Computed values

r2SCAN predicts that Y$_5$Sn$_3$ (0001) in P6$_3$/mcm, no. 193 has an adsorption energy of whole CH4 in r2SCAN of -0.32 eV. r2SCAN gives the (001) surface of Mo10Ru15Ir14Zn21 in C2/m an adsorption energy of whole CH4 in r2SCAN of -0.12 eV. r2SCAN gives IrPt$_4$Cu$_9$Ga$_2$ (111) in I4/mmm, no. 139 an adsorption energy of whole CH4 in r2SCAN of -0.09 eV. r2SCAN predicts that the (021) surface of CeNiIn2 in Cmcm has an adsorption energy of whole CH4 in r2SCAN of -0.23 eV. r2SCAN gives the (110) surface of ZrOsTe in F-43m an adsorption energy of whole CH4 in r2SCAN of -0.25 eV. r2SCAN gives AcNiGe (112) in I4$_1$md, no. 109 an adsorption energy of whole CH4 in r2SCAN of -0.16 eV. r2SCAN gives the (112) surface of Sc4Ru2ZnGa in P4/mmm an adsorption energy of whole CH4 in r2SCAN of -0.14 eV. r2SCAN gives ordered Hf$_{0.2}$Ti$_{0.8}$O$_2$ (100) in P-42$_1$m, no. 113 an adsorption energy of whole CH4 in r2SCAN of -0.24 eV. r2SCAN predicts that Ni$_{21}$B$_{20}$ (001) in C2/m, no. 12 has an adsorption energy of whole CH4 in r2SCAN of -0.45 eV. r2SCAN gives Th$_2$Ir$_2$In (010) in Cmmm, no. 65 an adsorption energy of whole CH4 in r2SCAN of -0.18 eV. r2SCAN predicts that TaV$_{13}$S$_{26}$ (001) in P-3, no. 147 has an adsorption energy of whole CH4 in r2SCAN of -0.25 eV. r2SCAN predicts that ScTaC$_2$ (10-14) in R-3m, no. 166 has an adsorption energy of whole CH4 in r2SCAN of -0.13 eV. r2SCAN predicts that the (001) surface of TmRh2Ge2 in I4/mmm has an adsorption energy of whole CH4 in r2SCAN of -0.18 eV. r2SCAN predicts that BaLa$_2$O$_4$ (130) in Cmcm, no. 63 has an adsorption energy of whole CH4 in r2SCAN of -0.14 eV. r2SCAN gives La$_3$YRu$_6$Os$_2$ (02-21) in R-3m, no. 166 an adsorption energy of whole CH4 in r2SCAN of -0.17 eV. r2SCAN gives the (101) surface of TbPtGe in Pnma an adsorption energy of whole CH4 in r2SCAN of -0.28 eV. r2SCAN gives SrCaSi (001) in Pnma, no. 62 an adsorption energy of whole CH4 in r2SCAN of -0.13 eV. r2SCAN gives Hf$_2$Nb$_3$AlGeSi$_2$ (101) in Pnma, no. 62 an adsorption energy of whole CH4 in r2SCAN of -0.31 eV. r2SCAN predicts that the (100) surface of Zr$_3$N$_4$ (zirconium(IV) nitride) in Pnma, no. 62 has an adsorption energy of whole CH4 in r2SCAN of -0.20 eV. r2SCAN gives Tm$_2$Rh$_3$Ge (01-12) in R-3m, no. 166 an adsorption energy of whole CH4 in r2SCAN of -0.25 eV. r2SCAN gives Pd$_{13}$Te$_3$ (110) in Fd-3m, no. 227 an adsorption energy of whole CH4 in r2SCAN of -0.20 eV. r2SCAN gives Er$_9$Zr$_2$Co$_2$Ni$_6$Bi$_{11}$ (001) in C2, no. 5 an adsorption energy of whole CH4 in r2SCAN of -0.22 eV. r2SCAN gives La$_2$Rh$_2$In (201) in P4/mbm, no. 127 an adsorption energy of whole CH4 in r2SCAN of -0.22 eV. r2SCAN predicts that the (100) surface of LuIr4B4 in P42/n has an adsorption energy of whole CH4 in r2SCAN of -0.39 eV. r2SCAN predicts that the (211) surface of Li4Ir7As6 in Im-3m has an adsorption energy of whole CH4 in r2SCAN of -0.18 eV. r2SCAN predicts that the (111) surface of ErCu4Ag in F-43m has an adsorption energy of whole CH4 in r2SCAN of -0.20 eV. r2SCAN predicts that the (110) surface of Zr3Ni3Sb4 in I-43d has an adsorption energy of whole CH4 in r2SCAN of -0.29 eV. r2SCAN predicts that Pd$_7$Se$_6$ (100) in Pm-3m, no. 221 has an adsorption energy of whole CH4 in r2SCAN of -0.25 eV. r2SCAN gives La$_{12}$CoNi$_9$Ir$_2$Al$_{12}$ (001) in Pm, no. 6 an adsorption energy of whole CH4 in r2SCAN of -0.11 eV. r2SCAN gives MgPtTe (110) in F-43m, no. 216 an adsorption energy of whole CH4 in r2SCAN of -0.10 eV. r2SCAN gives Sr$_2$Ga (100) in Pnma, no. 62 an adsorption energy of whole CH4 in r2SCAN of -0.09 eV. r2SCAN predicts that Y$_2$NiN (010) in Cmcm, no. 63 has an adsorption energy of whole CH4 in r2SCAN of -0.10 eV.